Within PBEsol on HSE06 geometries, Ti on Si's site next to a vacancy of C in 4H-SiC in P63mc (4H polytype, charge +1, spin 1/2, on the hexagonal site of C and the quasi-cubic site of Si, about Cs symmetry, nucleus: C with 4 Si at 1.88 to 1.90 Å, 5.74 Å from the atom with the most spin) is found to have an isotropic ¹³C hyperfine coupling constant of 8.04 MHz, a b(¹³C) (where A∥ = a + 2b) of 1.36 MHz and a net spin within the atom's Voronoi cell of 0.013 electrons.

Within PBEsol on HSE06 geometries, an As-vacancy complex in diamond (carbon) (charge 0, spin 1/2, about C2h symmetry, nucleus: C with 4 C at 1.53 to 1.55 Å, 2.44 Å from the atom with the most spin, mean of 4 alike) is found to have an isotropic ¹³C hyperfine coupling constant of 4.19 MHz, a b(¹³C) (where A∥ = a + 2b) of 1.98 MHz and a net spin within the atom's Voronoi cell of 0.013 electrons.

A defect pair of C on a lattice site and N on a lattice site in silicon (charge 0, spin 1/2, about C3v symmetry, nucleus: C with 3 Si at 1.90 Å, part of the defect and with the most spin) was studied in r2SCAN on HSE06 geometries (remark: sensitive to the k-mesh; rough, as it's sensitive to the k-mesh; in a test radical the isotropic part was over 25% off the all-electron value), where its isotropic ¹³C hyperfine coupling constant equals 91.8 MHz and its b(¹³C) (where A∥ = a + 2b) equals 41.7 MHz.

C on O's site in wurtzite ZnO in P63mc (charge -1, spin 1/2, about C1 symmetry, nucleus: C with 4 Zn at 1.95 to 1.97 Å, part of the defect and with the most spin) was studied in DFT-HSE06, where its isotropic ¹³C hyperfine coupling constant equals 38.6 MHz, its b(¹³C) (where A∥ = a + 2b) equals 54.6 MHz, its net spin within the atom's Voronoi cell equals 0.628 electrons, its s contribution to the site's PAW-sphere spin magnetisation equals 0.017 electrons and its PAW-sphere p spin population of the atom equals 0.319 electrons.

Interstitial C in beta-Si3N4 in P63/m (charge +1, spin 1/2, about C1 symmetry, nucleus: C with 2 N at 1.36 to 1.50 Å and 1 Si at 1.82 Å, part of the defect and with the most spin) was studied in DFT-HSE06, where its isotropic ¹³C hyperfine coupling constant equals 99.6 MHz, its b(¹³C) (where A∥ = a + 2b) equals 71.4 MHz, its net spin within the atom's Voronoi cell equals 0.671 electrons, its s contribution to the site's PAW-sphere spin magnetisation equals 0.027 electrons and its PAW-sphere p spin population of the atom equals 0.377 electrons.

Within r2SCAN on HSE06 geometries, a defect pair of a C atom occupying a N lattice site and a C atom occupying a N lattice site in sinoite (disilicon dinitride oxide) (charge +1, spin 1/2, about C1 symmetry, nucleus: C with 3 Si at 1.84 to 1.86 Å, part of the defect, 2.68 Å from the atom with the most spin) (remark: this charge is never the stable one; in a test radical the isotropic part was over 25% off the all-electron value) is found to have an isotropic ¹³C hyperfine coupling constant of 41.9 MHz and a b(¹³C) (where A∥ = a + 2b) of 20.8 MHz.